DFT results

cubic Au (Fm-3m), substitutional Li (LiAu); DFT-PBEsol (remark: this method missed its lab check); trace of the relaxation volume tensor -3.6 Å³; strain derivative of the formation energy under tensile biaxial strain in the (111) plane 25 meV/%; strain coefficient of the formation energy for uniaxial stress along [100], tension positive 3 meV/%
corundum (Al2O3), Ga on the Al site (GaAl), most stable geometry for each charge state; DD-r2SCAN (remark: not checked against measurements); relaxation volume ΔV_rel of the +1 charge state, Fermi energy at the valence band edge 4.6 Å³; relaxation volume at charge +1, Fermi level at the bottom of the conduction band 12.6 Å³
diamond cubic Si (Fd-3m), Al on Si's site next to interstitial C, in its lowest form at each charge; DD-r2SCAN; relaxation volume ΔV_rel of the -1 charge state, Fermi energy at the valence band edge 12.0 Å³; relaxation volume at charge -1, Fermi level at the bottom of the conduction band 14.7 Å³; minimum dE_f/dε over defect orientations for biaxial tensile strain in the (001) plane, q = -1, EF at the VBM -182 meV/%; maximum dE_f/dε over defect orientations for biaxial tensile strain in the (001) plane, q = -1, EF at the VBM 83 meV/%; rate of change of the formation energy with uniaxial-stress tensile strain along [110], q = -1, Fermi energy at the valence band edge, lowest value over orientations -126 meV/%; maximum strain derivative of the defect formation energy over orientations, uniaxial tension along [110], charge state -1, Fermi level at the VBM 97 meV/%
4H-SiC (P63mc), B on the C site (BC), most stable geometry for each charge state; DD-r2SCAN (remark: not checked against measurements); defect relaxation volume for q = 0 4.8 Å³; dE_f/dε for biaxial strain in the (001) plane, tension positive, q = 0 -90 meV/%; lowest slope of formation energy vs. tensile strain among defect orientations, uniaxial stress along [100], charge 0 -65 meV/%; maximum ∂E_form/∂ε over orientations, uniaxial tension along [100] with lateral relaxation, charge state 0 22 meV/%
monoclinic ZrO2 (P21/c), oxygen divacancy (VO–VO), most stable geometry for each charge state; hybrid DFT (HSE06) (remark: not checked against measurements); defect relaxation volume for q = 0 -1.0 Å³; dE_f/dε for biaxial strain in the (001) plane, tension positive, q = 0 -26 meV/%; formation energy change per unit tensile strain under [100] uniaxial stress, defect charge 0 -4 meV/%
cubic Ir (Fm-3m), substitutional P (PIr); DFT (r2SCAN); point-defect relaxation volume from a 216-site supercell calculation 0.1 Å³; minimum interatomic distance between the defect atom and Ir 2.43 Å; distance of the P defect atom from the centre of its site 0.43 Å; Q_Bader(P), defect atom 0.18 e
alpha-GaN, S on the N site (SN), most stable geometry for each charge state; hybrid DFT (HSE06) (remark: not checked against measurements); relaxation volume ΔV_rel of the +1 charge state, Fermi energy at the valence band edge 12.8 Å³; relaxation volume at charge +1, Fermi level at the bottom of the conduction band 18.9 Å³; biaxial strain coefficient of the formation energy ((001) plane, tensile strain positive) in charge state +1, Fermi energy at the valence-band maximum -261 meV/%; ∂E_form/∂ε for [100] uniaxial loading with free lateral relaxation, tensile strain positive, charge +1, Fermi energy at the VBM -89 meV/%
cassiterite (SnO2), Ga on the Sn site (GaSn), most stable geometry for each charge state; hybrid DFT (HSE06) (remark: not checked against measurements); relaxation volume ΔV_rel of the -1 charge state, Fermi energy at the valence band edge -3.9 Å³; relaxation volume at charge -1, Fermi level at the bottom of the conduction band -12.7 Å³; biaxial strain coefficient of the formation energy ((001) plane, tensile strain positive) in charge state -1, Fermi energy at the valence-band maximum 34 meV/%; ∂E_form/∂ε for [100] uniaxial loading with free lateral relaxation, tensile strain positive, charge -1, Fermi energy at the VBM 7 meV/%
β-Si3N4, pair made of P on the Si site and B on the Si site (PSi–BSi), most stable geometry for each charge state; hybrid DFT (HSE06) (remark: the pair may not be bound; not checked against measurements); relaxation volume ΔV_rel of the -2 charge state, Fermi energy at the valence band edge -4.8 Å³; relaxation volume at charge -2, Fermi level at the bottom of the conduction band -9.2 Å³; biaxial strain coefficient of the formation energy ((001) plane, tensile strain positive) in charge state -2, Fermi energy at the valence-band maximum 16 meV/%; rate of change of the formation energy with uniaxial-stress tensile strain along [100], q = -2, Fermi energy at the valence band edge, lowest value over orientations -22 meV/%; maximum strain derivative of the defect formation energy over orientations, uniaxial tension along [100], charge state -2, Fermi level at the VBM 26 meV/%
monoclinic HfO2 (P21/c), Cu on Hf's site, in its lowest form at each charge; DD-r2SCAN (remark: not checked against measurements); relaxation volume ΔV_rel of the -3 charge state, Fermi energy at the valence band edge 9.8 Å³; relaxation volume at charge -3, Fermi level at the bottom of the conduction band 6.0 Å³; biaxial strain coefficient of the formation energy ((001) plane, tensile strain positive) in charge state -3, Fermi energy at the valence-band maximum -208 meV/%; ∂E_form/∂ε for [100] uniaxial loading with free lateral relaxation, tensile strain positive, charge -3, Fermi energy at the VBM -166 meV/%
beta-NiAl, Nb on the Al site (NbAl); RPBE (remark: not checked against measurements); trace of the relaxation volume tensor 6.9 Å³; strain derivative of the formation energy under tensile biaxial strain in the (001) plane -44 meV/%; strain coefficient of the formation energy for uniaxial stress along [100], tension positive -13 meV/%
α-quartz SiO2 (P3221), Nb on Si's site, in its lowest form at each charge; hybrid DFT (HSE06) (remark: not checked against measurements); defect relaxation volume for q = 0 17.5 Å³
hexagonal La2O3 (P-3m1), pair made of an O monovacancy and N on the O site (VO–NO), most stable geometry for each charge state; DD-r2SCAN (remark: not checked against measurements); relaxation volume ΔV_rel of the -1 charge state, Fermi energy at the valence band edge 10.1 Å³; relaxation volume at charge -1, Fermi level at the bottom of the conduction band 9.6 Å³; biaxial strain coefficient of the formation energy ((001) plane, tensile strain positive) in charge state -1, Fermi energy at the valence-band maximum -132 meV/%; ∂E_form/∂ε for [100] uniaxial loading with free lateral relaxation, tensile strain positive, charge -1, Fermi energy at the VBM -25 meV/%
beta-Ga2O3, Ag on the Ga site (AgGa), most stable geometry for each charge state; DFT (r2SCAN) (remark: not checked against measurements); relaxation volume ΔV_rel of the -1 charge state, Fermi energy at the valence band edge 10.4 Å³; relaxation volume at charge -1, Fermi level at the bottom of the conduction band 3.2 Å³
HfSiO4 (I41/amd), F on O's site next to a vacancy of Hf, in its lowest form at each charge; DD-r2SCAN (remark: not checked against measurements); relaxation volume ΔV_rel of the -3 charge state, Fermi energy at the valence band edge 9.2 Å³; relaxation volume at charge -3, Fermi level at the bottom of the conduction band -2.4 Å³; biaxial strain coefficient of the formation energy ((001) plane, tensile strain positive) in charge state -3, Fermi energy at the valence-band maximum -113 meV/%; rate of change of the formation energy with uniaxial-stress tensile strain along [100], q = -3, Fermi energy at the valence band edge, lowest value over orientations -61 meV/%; maximum strain derivative of the defect formation energy over orientations, uniaxial tension along [100], charge state -3, Fermi level at the VBM -46 meV/%
cubic Al (Fm-3m), Mn-vacancy complex (VAl–MnAl), in the energetically most favorable arrangement on its migration route; DFT-PBEsol (remark: a rival form or path lies close; this method missed its lab check); trace of the relaxation volume tensor -15.3 Å³
monoclinic InGaZnO4 (P2/m), pair made of a Ga monovacancy and Sn on the In site (VGa–SnIn), cation-ordered structure, lowest-energy configuration for each charge state; hybrid DFT (HSE06) (remark: not checked against measurements); relaxation volume ΔV_rel of the -1 charge state, Fermi energy at the valence band edge 3.7 Å³; relaxation volume at charge -1, Fermi level at the bottom of the conduction band 0.0 Å³
α-quartz GeO2, B at an interstitial site (B_i), in the energetically most favorable arrangement on its migration route; DFT-PBEsol (remark: not checked against measurements); relaxation volume ΔV_rel of the +1 charge state, Fermi energy at the valence band edge 13.4 Å³; relaxation volume at charge +1, Fermi level at the bottom of the conduction band 18.3 Å³
2H-AlN, C at an interstitial site (C_i), most stable geometry for each charge state; DFT (r2SCAN) (remark: the spin is unsure; not checked against measurements); defect relaxation volume for q = 0 13.2 Å³; dE_f/dε for biaxial strain in the (001) plane, tension positive, q = 0 -248 meV/%; lowest slope of formation energy vs. tensile strain among defect orientations, uniaxial stress along [100], charge 0 -103 meV/%; maximum ∂E_form/∂ε over orientations, uniaxial tension along [100] with lateral relaxation, charge state 0 -59 meV/%
θ-TaN (P-6m2), Rh on the Ta site (RhTa); RPBE (remark: not checked against measurements); trace of the relaxation volume tensor 0.7 Å³; strain derivative of the formation energy under tensile biaxial strain in the (001) plane -49 meV/%; strain coefficient of the formation energy for uniaxial stress along [100], tension positive -17 meV/%
tetragonal CuAl2 (I4/mcm), I at a vacancy trap on the Cu sublattice, I coordination: 3 Cu + 10 Al, one Al atom shifted from Al site to Cu site; DFT (r2SCAN) (remark: rough, from a coarse k-mesh); trace of the relaxation volume tensor 25.3 Å³
cubic GaP, pair made of H at an interstitial site and O on the P site (H_i–O_P), most stable geometry for each charge state; DFT (r2SCAN) (remark: not checked against measurements); defect relaxation volume for q = 0 -7.4 Å³; dE_f/dε for biaxial strain in the (001) plane, tension positive, q = 0 46 meV/%; lowest slope of formation energy vs. tensile strain among defect orientations, uniaxial stress along [110], charge 0 -43 meV/%; maximum ∂E_form/∂ε over orientations, uniaxial tension along [110] with lateral relaxation, charge state 0 88 meV/%
CaF2-type CoSi2, pair made of a Co monovacancy and Mg on the Co site (VCo–MgCo), in the energetically most favorable arrangement on its migration route; DFT-PBEsol (remark: not checked against measurements); trace of the relaxation volume tensor 9.0 Å³
zinc-blende InP (F-43m), pair made of H at an interstitial site and B on the In site (H_i–B_In), most stable geometry for each charge state; DFT (r2SCAN); relaxation volume ΔV_rel of the +1 charge state, Fermi energy at the valence band edge -15.8 Å³; relaxation volume at charge +1, Fermi level at the bottom of the conduction band -2.2 Å³; biaxial strain coefficient of the formation energy ((001) plane, tensile strain positive) in charge state +1, Fermi energy at the valence-band maximum 61 meV/%; rate of change of the formation energy with uniaxial-stress tensile strain along [110], q = +1, Fermi energy at the valence band edge, lowest value over orientations -4 meV/%; maximum strain derivative of the defect formation energy over orientations, uniaxial tension along [110], charge state +1, Fermi level at the VBM 65 meV/%